* amorphous oxide with a metal composition of In:Ga:Zn = 3:2:1, O atom (bonded to 1 In and 2 Ga; 2.74 Å from the defect) at interstitial H (charge -1; as a hydroxyl; nearest metals In at 2.6 Å, In at 2.6 Å, Ga at 2.7 Å, In at 2.7 Å and Ga at 3.0 Å): r2SCAN meta-GGA (remark: not checked against measurements; a learned potential made the glass; it may ionize in a larger cell; metals trap two of the electrons, and in HSE06 such forms are almost never as stable as charge +1; without the cell's charged background, about 0.2 eV higher per unit of positive charge; with the core hole its sign may differ) initial-state O 1s binding-energy shift (relative to its element's mean in the defect-free film) 0.16 eV, initial-state O 1s binding-energy shift (relative to the same atom without the defect) -0.37 eV
* amorphous Ga-Zn oxide (Ga:Zn = 1:5), O atom (bonded to 2 Ga and 2 Zn; to 2 Ga and 1 Zn without the defect; 3.09 Å from the defect) at an O vacancy holding one H (charge -1; as H on metal; the missing O was bonded to 4 Zn; nearest metals Zn at 1.6 Å, Zn at 1.8 Å, Zn at 1.8 Å, Zn at 2.5 Å and Zn at 3.4 Å): r2SCAN meta-GGA (remark: not checked against measurements; a learned potential made the glass; metals trap two of the electrons, and in HSE06 such forms are almost never as stable as charge +1; without the cell's charged background, about 0.2 eV higher per unit of positive charge; with the core hole its sign may differ) initial-state O 1s binding-energy shift (relative to its element's mean in the defect-free film) 0.20 eV, initial-state O 1s binding-energy shift (relative to the same atom without the defect) -0.04 eV
* amorphous oxide with a metal composition of In:Ga:Zn = 3:1:1, O atom (bonded to 2 In and 1 Ga; 2.40 Å from the defect) at an O vacancy with one H 2.9 Å away (charge -1; as H on metal; the missing O was bonded to 2 In, 1 Ga and 1 Zn; the metals nearest to the vacant site are Ga at 1.4 Å, In at 2.0 Å, In at 2.2 Å, Zn at 2.4 Å and Ga at 3.2 Å): r2SCAN meta-GGA (remark: not checked against measurements; a learned potential made the glass; the structure isn't a minimum in HSE06; it may ionize in a larger cell; metals trap two of the electrons, and in HSE06 such forms are almost never as stable as charge +1; without the cell's charged background, about 0.2 eV higher per unit of positive charge; with the core hole its sign may differ) initial-state O 1s binding-energy shift (relative to its element's mean in the defect-free film) -0.52 eV, initial-state O 1s binding-energy shift (relative to the same atom without the defect) -0.41 eV
* a-InGaO (In:Ga = 1:1), O atom (neighbours Ga at 1.82 Å (which has 4 O), Ga at 2.08 Å (4 O), In at 2.15 Å (6 O), In at 2.27 Å (6 O); 2.36 Å from the defect) at an O vacancy (charge 0; the missing O was bonded to 1 In and 2 Ga; nearest metals In at 1.5 Å, Ga at 1.8 Å, Ga at 2.5 Å, Ga at 3.0 Å and Ga at 3.6 Å): r2SCAN meta-GGA (remark: not checked against measurements; a learned potential made the glass; with the core hole its sign may differ) initial-state O 1s binding-energy shift (relative to its element's mean in the defect-free film) 0.66 eV, initial-state O 1s binding-energy shift (relative to the same atom without the defect) 0.50 eV
* amorphous oxide with a metal composition of In:Ga:Zn = 10:1:1, O atom (bonded to 3 In and 1 Ga; 3.62 Å from the defect) at an O vacancy with one H 3.3 Å away (charge -1; as H on metal; the missing O was bonded to 2 Ga and 1 Zn; the metals nearest to the vacant site are Ga at 1.6 Å, In at 2.0 Å, Ga at 2.2 Å, Zn at 3.3 Å and In at 3.7 Å): r2SCAN meta-GGA (remark: not checked against measurements; a learned potential made the glass; it may ionize in a larger cell; metals trap two of the electrons, and in HSE06 such forms are almost never as stable as charge +1; includes a lasting rearrangement of the glass; without the cell's charged background, about 0.2 eV higher per unit of positive charge; with the core hole its sign may differ) initial-state O 1s binding-energy shift (relative to its element's mean in the defect-free film) -0.59 eV, initial-state O 1s binding-energy shift (relative to the same atom without the defect) -0.40 eV
* a-GaZnO (Ga:Zn = 1:2), O atom (bonded to 1 Ga and 3 Zn; 3.41 Å from the defect) at an O vacancy holding two H (charge 0; as two H on metals; the missing O was bonded to 2 Ga and 1 Zn; nearest metals Zn at 1.7 Å, Ga at 2.3 Å, Ga at 2.3 Å, Zn at 3.4 Å and Ga at 3.4 Å): r2SCAN meta-GGA (remark: not checked against measurements; a learned potential made the glass; with the core hole its sign may differ) initial-state O 1s binding-energy shift (relative to its element's mean in the defect-free film) 0.19 eV, initial-state O 1s binding-energy shift (relative to the same atom without the defect) -0.06 eV
* a-InZnO (In:Zn = 2:1), O atom (neighbours Zn at 1.94 Å (which has 4 O), Zn at 1.95 Å (4 O), In at 2.01 Å (5 O); 2.44 Å from the defect) at an O vacancy holding two H (charge 0; as two H on metals; the missing O was bonded to 1 In and 2 Zn; nearest metals Zn at 2.0 Å, In at 2.1 Å, Zn at 2.3 Å, In at 3.4 Å and In at 3.4 Å): r2SCAN meta-GGA (remark: not checked against measurements; a learned potential made the glass; with the core hole its sign may differ) initial-state O 1s binding-energy shift (relative to its element's mean in the defect-free film) -0.34 eV, initial-state O 1s binding-energy shift (relative to the same atom without the defect) -0.85 eV
* InGaZnO4 (amorphous, quench rate = 3 K/ps), O atom (bonded to 1 In, 1 Ga and 1 Zn; 2.79 Å from the defect) at an O vacancy with one H 4.4 Å away (charge +1; as H on metal; the missing O was bonded to 2 Ga and 1 Zn; the metals nearest to the vacant site are Ga at 1.8 Å, Ga at 2.0 Å, Zn at 2.7 Å, Zn at 2.9 Å and Zn at 3.2 Å): r2SCAN meta-GGA (remark: not checked against measurements; a learned potential made the glass; without the cell's charged background, about 0.2 eV higher per unit of positive charge; with the core hole its sign may differ) initial-state O 1s binding-energy shift (relative to its element's mean in the defect-free film) -0.21 eV, initial-state O 1s binding-energy shift (relative to the same atom without the defect) 0.14 eV
* a-InGaO (In:Ga = 3:1), O atom (bonded to 4 In; to 3 In without the defect; 2.54 Å from the defect) at interstitial H (charge -1; as H on metal; nearest metals In at 1.8 Å, In at 2.0 Å, Ga at 2.9 Å, In at 3.1 Å and In at 3.3 Å): r2SCAN meta-GGA (remark: not checked against measurements; a learned potential made the glass; usually not the lowest form at this charge; without the cell's charged background, about 0.2 eV higher per unit of positive charge; with the core hole its sign may differ) initial-state O 1s binding-energy shift (relative to its element's mean in the defect-free film) -0.39 eV, initial-state O 1s binding-energy shift (relative to the same atom without the defect) -0.22 eV
* amorphous In-Ga-Zn oxide (In:Ga:Zn = 2:1:3), O atom (bonded to 3 In and 1 Zn; 2.90 Å from the defect) at interstitial H (charge -1; as a hydroxyl; nearest metals Zn at 2.4 Å, Ga at 2.4 Å, In at 2.6 Å, In at 2.8 Å and Zn at 3.0 Å): r2SCAN meta-GGA (remark: not checked against measurements; a learned potential made the glass; metals trap two of the electrons, and in HSE06 such forms are almost never as stable as charge +1; without the cell's charged background, about 0.2 eV higher per unit of positive charge; with the core hole its sign may differ) initial-state O 1s binding-energy shift (relative to its element's mean in the defect-free film) 0.45 eV, initial-state O 1s binding-energy shift (relative to the same atom without the defect) 0.08 eV
* a-InGaO (In:Ga = 1:5), O atom (bonded to 3 Ga; 3.02 Å from the defect) at interstitial H (charge -1; as H on metal; nearest metals Ga at 1.5 Å, In at 2.3 Å, Ga at 2.3 Å, Ga at 3.5 Å and Ga at 3.5 Å): r2SCAN meta-GGA (remark: not checked against measurements; a learned potential made the glass; usually not the lowest form at this charge; includes a lasting rearrangement of the glass; without the cell's charged background, about 0.2 eV higher per unit of positive charge; with the core hole its sign may differ) initial-state O 1s binding-energy shift (relative to its element's mean in the defect-free film) 0.50 eV, initial-state O 1s binding-energy shift (relative to the same atom without the defect) -0.01 eV
* amorphous oxide with a metal composition of In:Ga:Zn = 2:1:2, O atom (bonded to 3 In and 1 Zn; 3.07 Å from the defect) at interstitial H (charge -1; as a hydroxyl; nearest metals In at 2.6 Å, Zn at 2.6 Å, Zn at 2.6 Å, In at 2.7 Å and In at 2.8 Å): r2SCAN meta-GGA (remark: not checked against measurements; a learned potential made the glass; it may ionize in a larger cell; metals trap two of the electrons, and in HSE06 such forms are almost never as stable as charge +1; without the cell's charged background, about 0.2 eV higher per unit of positive charge; with the core hole its sign may differ) initial-state O 1s binding-energy shift (relative to its element's mean in the defect-free film) 0.23 eV, initial-state O 1s binding-energy shift (relative to the same atom without the defect) -0.19 eV
* a-GaZnO (Ga:Zn = 2:1), O atom (bonded to 2 Ga and 1 Zn; 3.03 Å from the defect) at interstitial H (charge +1; as a hydroxyl; nearest metals Ga at 2.2 Å, Ga at 2.4 Å, Ga at 2.6 Å, Ga at 3.1 Å and Zn at 3.3 Å): r2SCAN meta-GGA (remark: not checked against measurements; a learned potential made the glass; without the cell's charged background, about 0.2 eV higher per unit of positive charge; with the core hole its sign may differ) initial-state O 1s binding-energy shift (relative to its element's mean in the defect-free film) -0.21 eV, initial-state O 1s binding-energy shift (relative to the same atom without the defect) -0.03 eV
* amorphous In-Zn oxide (In:Zn = 1:2), O atom (bonded to 3 In and 1 Zn; 3.20 Å from the defect) at interstitial H (charge -1; as a hydroxyl; nearest metals In at 2.4 Å, Zn at 2.5 Å, Zn at 2.5 Å, In at 2.6 Å and Zn at 3.4 Å): r2SCAN meta-GGA (remark: not checked against measurements; a learned potential made the glass; it may ionize in a larger cell; metals trap two of the electrons, and in HSE06 such forms are almost never as stable as charge +1; without the cell's charged background, about 0.2 eV higher per unit of positive charge; with the core hole its sign may differ) initial-state O 1s binding-energy shift (relative to its element's mean in the defect-free film) -0.07 eV, initial-state O 1s binding-energy shift (relative to the same atom without the defect) -0.55 eV
* amorphous In-Ga-Zn oxide (In:Ga:Zn = 5:1:3), O atom (bonded to 1 Ga and 3 Zn; 3.11 Å from the defect) at interstitial H (charge -1; as a hydroxyl; nearest metals Zn at 2.4 Å, Zn at 2.5 Å, In at 2.7 Å, In at 3.0 Å and Zn at 3.1 Å): r2SCAN meta-GGA (remark: not checked against measurements; a learned potential made the glass; it may ionize in a larger cell; metals trap two of the electrons, and in HSE06 such forms are almost never as stable as charge +1; without the cell's charged background, about 0.2 eV higher per unit of positive charge; with the core hole its sign may differ) initial-state O 1s binding-energy shift (relative to its element's mean in the defect-free film) 0.07 eV, initial-state O 1s binding-energy shift (relative to the same atom without the defect) 0.06 eV
* a-InGaO (In:Ga = 1:2), O atom (bonded to 3 Ga; 3.16 Å from the defect) at an O vacancy with two H 3.5 and 4.1 Å away (charge 0; as two H on metals; the missing O was bonded to 1 In and 2 Ga; the metals nearest to the vacant site are Ga at 2.0 Å, In at 2.0 Å, Ga at 2.3 Å, In at 3.0 Å and In at 3.5 Å): r2SCAN meta-GGA (remark: not checked against measurements; a learned potential made the glass; with the core hole its sign may differ) initial-state O 1s binding-energy shift (relative to its element's mean in the defect-free film) -0.42 eV, initial-state O 1s binding-energy shift (relative to the same atom without the defect) -0.53 eV